[Boltzmann equation in PET-MAD, on a structure that the potential relaxed and DFT didn't] BaYMg3AgSb4 (space group P21/m), temperature: 300: average κL at 300 K (MLIP, BTE) = 1.40 W/m·K, lattice thermal conductivity (LTC) along the highest-LTC direction, MLFF-based BTE, 300 K = 1.68 W/m·K, smallest eigenvalue of κ_lat (ML potential, phonon BTE, T = 300 K) = 1.23 W/m·K, ratio of largest to smallest principal lattice thermal conductivity at 300 K from the phonon Boltzmann equation with a machine-learnt potential = 1.37, average lattice thermal conductivity without isotope scattering at 300 K from the Boltzmann transport equation with a machine-learned interatomic potential = 1.42 W/m·K, mean frequency-normalised phonon linewidth at 300 K from MLIP-based Boltzmann transport = 2.16 %
[r2SCAN's bands fitted to HSE06's (with spin-orbit coupling)] PbSnSe2 (space group P21/c, No. 14), temperature: 600, bands: hse06, carriers: electrons, doping: 19: HSE06+SOC band gap of the bands used = 0.87 eV
[r2SCAN, without spin-orbit coupling, over all directions] Lu2Sn2O7 (space group P41212, No. 92): me* = 0.40 m_0
[r2SCANh] LiAlTiO4 (space group P4322, No. 95) (remark: without LO-TO splitting): maximum zone-center phonon frequency (no LO-TO splitting) = 732 cm^-1
[HSE06] Mo2Ge3Te (space group Cm, No. 8): crystal density = 8.40 g cm⁻³, energy relative to competing phases = 207 meV/atom
[r2SCAN, for the best-conducting or the mean polarisation] CaYSi4 (space group I-4m2, No. 119): energy of the first plasmon for the polarisation of highest conductivity or averaged over polarisations = 15.55 eV
[r2SCAN+rVV10] Hg(IO3)2 (space group P21, No. 4): crystal density = 6.93 g cm⁻³, energy relative to competing phases = 17 meV/atom, cohesive energy per atom = 2.69 eV/atom
[r2SCAN] CuB3SeS3(100) surface (space group C2/m, No. 12): γ_surf = 0.53 J m-2
[r2SCAN+rVV10, harmonic] Mg6Be24Se25S5 (space group Pm, No. 6): r2SCAN frequency of the softest cell-doubling mode (imaginary shown as negative) = 9 cm^-1, highest q = 0 phonon frequency from the analytic part of the r2SCAN dynamical matrix = 625 cm^-1, r2SCAN wavenumber of the lowest Γ-point optical phonon (negative when imaginary) = 19 cm^-1, average phonon frequency ⟨ω⟩ calculated with r2SCAN = 306 cm^-1, phonon zero-point energy computed with the r2SCAN functional = 57.0 meV/atom, ratio of upper to lower edge energy of the lowest-energy phonon gap with the r2SCAN meta-GGA (taken as 1 if gapless) = 1
[r2SCAN] TlInS2(0001) surface (space group R-3m, No. 166): γ_surf = 0.17 J m-2
[r2SCAN+D4] PtGa2V2Te7 (space group P3m1, No. 156): formation energy = -0.48 eV/atom
[r2SCAN+rVV10] MgZnSe2 (space group Pmn21, No. 31): average volume per atom = 24.2 Å³ per atom